With rev-vdW-DF2//r²SCAN+rVV10, we obtain for tetrakis(dimethylamido)hafnium adsorbed on a full inhibitor layer of benzenethiol (bound by PhSH → C6H5S* + ½ H2; 5.4 per nm²), less one molecule per cell, on bare Cu(111) (1.48 nm² cell) (remark: not checked against measurements) a molecular adsorption energy (negative if bound) of -0.57 eV.
With TASK on r²SCAN geometries, we obtain for hexagonal GaN (P63mc) in which Cd substitutes for 1.39% of the Ga (dopant concentration 6.1×10²⁰ cm⁻³) (periodic array of neutral dopants, at the undoped r2SCAN lattice, no spin-orbit coupling) (remark: not checked against measurements; its carriers are neither clearly free nor bound) a magnetic moment per dopant of 0.68 μB, a magnetic moment on Cd of 0.03 μB and a magnetic moment on Cd's neighbors of 0.26 μB.
Calculations on the reaction Si-H + HF → Si-F + H2 of one molecule with one Si-H bond in amorphous Si36N22C28H54 (SiCN:H, [H] = 39 at.%) (at one 1.47 Å bond picked as typical, with the attacked Si bonded to 1 H and 3 N, and the leaving H to 1 Si, at the transition state) with r²SCAN+rVV10 (remark: the glass is a bond-switching model) yield an imaginary wavenumber with the rest of the glass held still of 758 cm-1, a distance from the attacked Si to the leaving H of 1.67 Å, a distance from the attacked Si to the molecule's F of 2.13 Å, a distance from the molecule's F to the transferred H of 1.19 Å and a distance from the leaving H to the transferred H of 0.97 Å.
Calculations on the surface obtained from bare a-InGaZnO4 by exchanging 6.0 O per nm² for 2 Cl apiece (1.16 nm² cell) with r²SCAN+rVV10 (remark: a rebuilt layer, which a real surface needn't reach; from a provisional projection; one patch of a glass that a learned potential made) yield a mean ICOHP of the intact back bonds to O before the modification (surface In bonded to 1 Cl of the added atoms) of -4.15 eV and a mean ICOHP of the intact back bonds to O after the modification (surface In bonded to 1 Cl of the added atoms) of -4.14 eV.
With LAK on r²SCAN geometries, we obtain for an O atom (bonded to 1 In, 1 Ga and 1 Zn; 3.27 Å from the defect) at interstitial H (charge -1; as a hydroxyl; nearest metals Ga at 2.4 Å, Zn at 2.7 Å, Ga at 2.8 Å, Zn at 2.8 Å and Zn at 3.0 Å) in amorphous oxide with a metal composition of In:Ga:Zn = 3:1:1 (remark: such values missed their lab check; a learned potential made the glass; it may ionize in a larger cell; metals trap two of the electrons, and in HSE06 such forms are almost never as stable as charge +1; includes a lasting rearrangement of the glass) a quadrupole coupling C_Q of ¹⁷O of 5.09 MHz.
Calculations on a pair of neutral Be and I atoms in vacuum (lowest electronic state found, relative to the separate atoms) with scalar-relativistic CCSD(T) (remark: not checked against measurements) yield an interaction energy (1.6 Å apart) of 2.037 eV, an interaction energy (1.8 Å apart) of -1.081 eV and an interaction energy (2 Å apart) of -2.254 eV.
With PBEsol ΔSCF on HSE06 geometries, we obtain for an O atom (bonded to 2 Hf at 1.92 to 1.94 Å with an angle of 152°; 1.1 Å into the amorphous HfO2 from the interface) in a stack of all-amorphous HfO2-on-SiO2 stack (remark: atoms' shifts narrowly missed their lab check; one small model of the interface) a core-level O 1s binding-energy shift (relative to the mean line inside the amorphous HfO2) of -0.54 eV, an initial-state part of the O 1s shift (relative to the mean line inside the amorphous HfO2) of -0.62 eV and a final-state (screening) part of the O 1s shift (relative to the mean line inside the amorphous HfO2) of 0.08 eV.
With r²SCAN+rVV10, we obtain for the reaction [C2H2N3]* + HfCp(NMe2)3 → NMe2* + [C2H2N3]Hf(C5H5)(NMe2)2 (HfCp(NMe2)3 = (cyclopentadienyl)tris(dimethylamido)hafnium) at a full inhibitor layer of 1,2,4-triazole (bound by triazole + OH* → C2H2N3* + H2O; 3.4 per nm²), less one molecule per cell, on a-SiO2 (4.1 OH/nm²) (1.45 nm² cell) (remark: an unconfirmed saddle; one patch of a glass that a learned potential made; the slab has a lower form) a reacting Hf-N distance at the transition state (shorter of two) of 2.19 Å, a reacting Hf-N distance at the transition state (longer of two) of 3.91 Å, a reacting N-Si distance at the transition state (shorter of two) of 1.77 Å and a reacting N-Si distance at the transition state (longer of two) of 2.63 Å.
Calculations on a surface O atom (bonded to 4 Zn; 1.7 Å below the surface's top heavy atom; one of 6 alike) of hydroxyl-terminated wurtzite ZnO(0001) with bridging OH at a surface density of 5.6 nm⁻² with r²SCAN on r²SCAN+rVV10 geometries (remark: the slab has an unscreened polarization field) yield a Bader charge of O (ground state) of -1.25 e and a Bader charge of O (with the core hole, counting its charge) of -0.81 e.
Calculations on Ni on Rh's site at the 1/2⟨110⟩ 60° dislocation in Rh [Fm-3m] (Burgers vector 1/2⟨110⟩, line along ⟨110⟩, glide plane (111), one defect per 8.0 Å of line) with r²SCAN on PBEsol geometries (remark: this method missed its lab check in other metals; relaxed with another moment than this method's) yield a binding energy to the dislocation (positive if they attract) of 0.37 eV.
With HSE06-D3(BJ)//r²SCAN+rVV10, we obtain for the ligand transfer F* + Al(CH3)3 → CH3* + AlF(CH3)2, which hands CH3 to the added Zr atom (originally bonded to 6 F) on β-ZrF4(100) with one added ZrF4 unit (1.54 nm² cell) (remark: not checked against measurements) an adsorption energy before reaction (negative if bound) of -1.27 eV, a reaction energy (from the separated reactants to the adsorbed products, before desorption) of -1.58 eV and a reaction energy (from the separated reactants to the separated products, in the surface's lowest form found) of 0.20 eV.
Calculations on the band of the bend of SiH bonded to two Ge and Si (2 modes per cell) at the reacting site after the step GeH4(g) → GeH3* + H* (at the two atoms of one dimer (bare Si and bare Si)) on clean Si0.25Ge0.75(001)-2×1 (2.5 nm² cell) with PBEsol (remark: not checked against measurements; the product may have lower forms) yield an infrared intensity (per cell, field normal to the surface) of 0.3 km/mol.
Calculations on the reaction HfCl4 → HfCl3* + Cl* at a full inhibitor layer of 1-hexyne (bound by BuCCH → C6H9* + ½ H2; 5.4 per nm²), less one molecule per cell, on clean W(110) surface (1.48 nm² cell, gas at 10 Pa) with transition-state theory on r²SCAN+rVV10 (remark: not checked against measurements; from a constrained structure, not a true saddle; other bonds change too; the top may be a constrained point on the way into the layer; with estimated vibrations) yield a log10 of the reverse rate constant in s⁻¹ (250 °C) of 1.3.
Calculations on the reaction WCl4* + H2 → WHCl3* + HCl on amorphous Al2O3 surface of 7.2 OH/nm² carrying the O-WCl4* product of the WCl5 step O-H* + WCl5 → O-WCl4* + HCl (1.11 nm² cell, gas at 10 Pa) with transition-state theory on rev-vdW-DF2//r²SCAN+rVV10 (remark: not checked against measurements; one patch of a glass that a learned potential made; the precursor's own reaction is doubtful; the slab has a lower form) yield a Arrhenius activation energy of the reaction from the adsorbed state (250 °C) of 0.91 eV, a log10 of the rate constant of the reaction from the adsorbed state in s⁻¹ (250 °C) of 2.9, a log10 of the reverse rate constant in s⁻¹ (250 °C) of 8.4, a Arrhenius activation energy of desorption of the gaseous product (250 °C) of 0.38 eV, a log10 of the rate constant of desorption of the gaseous product in s⁻¹ (250 °C) of 11.6 and a log10 of the reaction probability per collision (250 °C) of -12.7.
With RPBE//rev-vdW-DF2, we obtain for Ir(211) with adsorbed CH3CHO (remark: the same calculation in rev-vdW-DF2 missed its lab check on binding energies) a harmonic free energy of adsorption at 10 Pa (200 °C) of 0.48 eV, a harmonic free energy of adsorption at 10 Pa (300 °C) of 0.75 eV and a harmonic free energy of adsorption at 10 Pa (400 °C) of 1.02 eV.
With r²SCAN+rVV10, we obtain for atomic Si (one atom) on free-standing graphene with a single-ring hexavacancy lined by 6 N atoms in place of its rim carbons (where it lands) a distance from the sheet's mid-plane of 0.00 Å, a Bader charge of Si of 1.35 e, a magnetic moment in the PAW sphere of Si of 0.00 μB, a shortest distance from the guest Si to the sheet's N of 1.90 Å, a largest displacement of an atom of the sheet of 0.10 Å and a net spin moment of 0.00 μB.
Calculations on an O atom (neighbours Zn at 1.85 Å (which has 3 O), In at 2.07 Å (4 O), In at 2.17 Å (6 O); 3.17 Å from the defect) at an O vacancy (charge +1; the missing O was bonded to 1 In, 1 Ga and 1 Zn; nearest metals Ga at 1.6 Å, In at 2.3 Å, Zn at 2.6 Å, Ga at 3.4 Å and Zn at 3.5 Å) in amorphous oxide with a metal composition of In:Ga:Zn = 2:1:1 with HSE06 on r²SCAN geometries (remark: not checked against measurements; a learned potential made the glass; this form is never the stable one in HSE06) yield an isotropic ¹⁷O hyperfine coupling of -36.1 MHz, a principal ¹⁷O hyperfine value (smallest in size) of -22.3 MHz, a principal ¹⁷O hyperfine value (middle in size) of -23.1 MHz and a principal ¹⁷O hyperfine value (largest in size) of -62.9 MHz.
Calculations on CuHfSiAs [P4/nmm, No. 129] (r2SCAN structure) with r²SCAN + SOC + Boltzmann transport with a constant mean free path (remark: the same calculation in r2SCAN missed its lab check; so anisotropic that a polycrystal's value can lie far from the mean) yield an apparent carrier density from the size of the mean Hall coefficient at 295 K of 1.05 ×10²² cm⁻³ and a Hall mobility at 295 K per nm of mean free path of 1.96 cm²/(V s).
With transition-state theory on r²SCAN+rVV10, we obtain for the reaction RuCp2 → C10H9Ru* + H* (by C-H scission, with the H going to the surface's N; RuCp2 = bis(cyclopentadienyl)ruthenium) at a full inhibitor layer of acetic acid (bound by AcOH → C2H3O2* + ½ H2; 5.6 per nm²), less one molecule per cell, on bare (100) face of TiN (1.78 nm² cell, gas at 10 Pa) (remark: not checked against measurements; the product can fall back, so it assumes a further step that takes 1 s; with estimated vibrations) a log10 of the net rate per site in s⁻¹, ignoring competing reactions (150 °C) of -17.7, a log10 of the net rate per site in s⁻¹, ignoring competing reactions (250 °C) of -16.5 and a log10 of the net rate per site in s⁻¹, ignoring competing reactions (350 °C) of -15.7.
With r²SCAN, we obtain for near-interface V_O, SiO2 on the polar faces of GaN (1.2 Å into the amorphous SiO2 from interface 1, the Ga face, (0001), of GaN against SiO2, at a site bonded to 1 Ga + 1 Si, Fermi level at the VBM of GaN, against O2 molecules) (remark: one site in one model; not checked against measurements) a formation energy (charge +2) of 1.84 eV, a formation energy (charge +1) of 3.77 eV and a formation energy (charge 0) of 5.18 eV.
Calculations on the gas-phase reaction Ga(nPr)3 → Ga(nPr)2 + nPr with a collision-limit estimate on ωB97M-V//PBE0-D3(BJ) (remark: not checked against measurements) yield a log10 of an upper bound on the high-pressure rate constant in s⁻¹ (200 °C) of -12.2, a log10 of an upper bound on the high-pressure rate constant in s⁻¹ (300 °C) of -6.3 and a log10 of an upper bound on the high-pressure rate constant in s⁻¹ (400 °C) of -2.2.
Calculations on a self-supporting film (orientation (10-10), thickness 0.94 nm) of Ru [P6_3/mmc, No. 194] (8 atomic layers, both faces Ru-terminated and cut 0.78 Å above the next layer) with PBEsol on rescaled r²SCAN geometries (remark: this method missed its lab check on elements' work functions) yield a work function of 4.84 eV.
With transition-state theory on HSE06-D3(BJ)//r²SCAN+rVV10, we obtain for the etch step *TiF2 + *O + HF(g) + HF(g) → *TiF2-F + *O-H + HF(g) (HF splitting its H-F bond over TiF2 and O, with a second HF as the proton's relay) on fluorinated anatase TiO2(101), with 5.2 terminal F and 5.2 bridging F per nm² (1.16 nm² cell) (remark: not checked against measurements) a log10 of the rate constant of crossing the barrier in s⁻¹ (from the adsorbed state, 25 °C) of -12.0, a log10 of the rate constant of crossing the barrier in s⁻¹ (from the adsorbed state, 250 °C) of -2.2 and a log10 of the rate constant of crossing the barrier in s⁻¹ (from the adsorbed state, 600 °C) of 2.9.
Calculations on vacancy-assisted Cu migration in MoC [P-6m2, No. 187] (on Mo's site, paired with a vacancy of Mo, rich limits set by the pure elements or spontaneous vacancies, ignoring other compounds) with r²SCAN (remark: this method missed its lab check; diffusion in real samples may be far faster) yield an activation energy of diffusion with equilibrium vacancies (Mo-rich) of 8.13 eV and an activation energy of diffusion with equilibrium vacancies (C-rich) of 7.70 eV.